Computed values

DFT-HSE06 run on 2H-AlN, Hf_{Al}-Ti_{Al}, charge +1, spin 1/2, about Cs symmetry, nucleus: Ti with 4 N at 1.94 to 2.08 Å, part of the defect and with the most spin finished: atomic spin population (Voronoi partitioning) = 0.825 electrons, net s-electron spin within the atom's projector augmented-wave sphere = 0.006 electrons, spin-up minus spin-down p occupation in the atom's PAW sphere = 0.006 electrons, d-orbital spin population in the atom's PAW sphere = 0.776 electrons
PBEsol on HSE06 geometries run on MgO in Fm-3m, B_{Mg}-Sc_{Mg}, charge -1, spin 1/2, about Cs symmetry, nucleus: Sc with 6 O at 2.05 to 2.41 Å and 1 B at 2.38 Å, part of the defect, 2.38 Å from the atom with the most spin finished: atomic spin population (Voronoi partitioning) = 0.157 electrons